{"compound": "Cu (copper)", "system": "(0001) film, about 15 Å thick, with Au for the outermost Cu", "method": "PBE", "density of states within about 0.2 eV of the Fermi energy [states/eV per atom]": 0.304}
{"compound": "ordered Si0.5Ge0.5(11-20) surface", "space_group": "R-3m", "system": "3.9 Å film, hydrogen-capped", "method": "rSCAN", "electron affinity (EA) [eV]": 2.8}
{"compound": "Zr2S2SeTe", "space_group": "P3m1", "system": "neutral Te-site vacancy (VTe), 24-atom cell", "method": "PBE+D3(BJ)", "density of states within about 0.4 eV of the Fermi energy [states/eV per atom]": 0.465}
{"compound": "PbHgSeTe", "space_group": "P63mc", "system": "sheet, 1 layer", "method": "PBE+D3", "remark": "doubtful", "electron affinity (EA) [eV]": 5.3}
{"compound": "In2GaAl3N6", "space_group": "P3m1", "system": "Se replacing N (SeN) (site 6 of 6), 1 in 18", "method": "r2SCAN", "substitutional energy [eV]": 2.3}
{"compound": "ordered Si0.125Ge0.875", "space_group": "P-43m", "method": "PBE", "Debye characteristic temperature from elastic data [K]": 353.6}
{"compound": "chalcopyrite BeSnAs2", "method": "r2SCAN", "lattice parameter along the a axis [angstrom]": 5.612, "cell length c [angstrom]": 11.29}
{"compound": "FeCoO4", "space_group": "P2/m", "system": "sheet, 2 layers", "method": "PBE+D3(BJ)", "work function [eV]": 7.5}
{"compound": "MoSeTe", "space_group": "Cm", "system": "neutral Te vacancy (site 1 of 4), 24-atom cell", "method": "r2SCAN+rVV10", "average outward breathing displacement of the defect's nearest neighbours [angstrom]": -0.082, "largest atomic shift in the host crystal [angstrom]": 0.151}
{"compound": "Ag3AuCd4Sb4", "space_group": "P-43m", "method": "PET-OMAD-S (machine-learned potential)", "average volume per atom [Å^3/atom]": 23}
{"compound": "W3MoTe4Se4", "space_group": "Pm", "method": "PBE+D3(BJ)", "average bond length from Te to its 3 closest atoms [angstrom]": 2.762, "average bond length from Se to its 3 closest atoms [angstrom]": 2.570}
{"compound": "TaWMo3P5", "space_group": "P3m1", "system": "neutral Mo on the P site (MoP) (site 4 of 5), 30-atom cell", "method": "LDA", "average outward breathing displacement of the defect's nearest neighbours [angstrom]": 0.134, "largest atomic shift in the host crystal [angstrom]": 0.353}
{"compound": "tetragonal AISe(110) surface", "system": "10.7 Å film", "method": "PBEsol+D3(BJ)-ATM", "surface formation energy [J/m²]": 0.5}
{"compound": "GaAl5PSb2As3", "space_group": "Pm", "method": "vdW-DF-C09", "harmonic average of the effective mass of holes over crystal directions [m_0]": 0.183}
{"compound": "In3NPAs", "space_group": "P3m1", "system": "(11-20) surface, 7.9 Å film", "method": "r2SCAN", "surface formation energy [J/m²]": 0.4}
{"compound": "Y4S5O", "space_group": "P21212", "method": "LDA", "remark": "doubtful: it includes the strain energy of another functional's geometry", "ΔE_mix vs. Pbcn Y2O3 and Pbcn Y2S3 [meV per atom]": 38.33}